Ni₄CuAl₃ (#123), (110) surface plane, 6.1 Å film / HSE06 / calculated E_gap: 0.00 eV
Ti₄Co (#87), (100) surface plane, 7.0 Å film / HISS / DOS within ~0.2 eV of EF: 0.642 states/eV per atom
Cd₂Zn₂SeTe₃ (#115), bismuth at the tellurium position (BiTe) (next to 4 Cd), 1 in 12 / r2SCAN (remark: doubtful) / total spin magnetic moment of the cell: 0.333 Bohr magnetons / highest spin moment of any atom: 0.104 Bohr magnetons
VSn₂Se₆ (#148) / rVV10 (remark: not the ground state; doubtful) / bulk modulus B0: 41 GPa
PbVO3Cl (Pnma), neutral O vacancy (2-fold site), 48-atom cell / r2SCAN / total spin magnetic moment of the cell: 2 Bohr magnetons / highest spin moment of any atom: 0.391 Bohr magnetons
K2PdF4 (C2/m), (110) surface, 10.0 Å film / PBEsol / surface energy per unit area: 0.28 J m-2
AgCu3Al2 (P3m1), neutral Cu vacancy (site 3 of 3), 54-atom cell / r2SCAN / average nearest-neighbor outward relaxation at the defect site: -0.003 Å / maximum change in position of a host atom: 0.096 Å
Ag₂CdSiS₄ (#31), arsenic at the cadmium position (AsCd), 1 in 4 / HSE06 (remark: doubtful: it includes the strain energy of another functional's geometry) / substitutional energy: 2.80 eV
Sc₆Te₂Se (#12), (010) surface plane, 7.6 Å film / r2SCAN+SOC / DOS within ~0.2 eV of EF: 0.999 states/eV per atom
Ti2Ru3Ni2Al3 (P4mm) / PET-OMat-S (machine-learned potential) / lowest zone-center optical phonon frequency (negative if imaginary): 72.62 cm-1
SmScSi (#139), (100) surface plane, 4.2 Å film / PBEsol / net magnetization: 2.17 Bohr magnetons per atom
PbCd₃SeTe₃ (#25) / HSE06 / unit-cell parameter a: 4.715 Å / b: 9.253 Å / c lattice constant: 6.702 Å
MgTiCu₄ (#216), neutral titanium vacancy (VTi), 24-atom cell, from the pure elements / PBEsol / energy of formation: 1.21 eV
V₂MoPd (#123), (110) surface plane, 4.3 Å film / HSE06 / work function Φ: 4.30 eV
GaAl₄P₄As (#82) / r2SCAN / unit-cell parameter a: 8.716 Å / c lattice constant: 5.513 Å
wurtzite ZnO (P63mc), Sb substituting for Zn, 1 in 18 / EV93 / calculated largest gap near EF: 1.456 eV / calculated HOMO-LUMO gap: 0.000 eV [experimental value: undoped ZnO (P63mc): band gap = 3.35 eV (300 K)]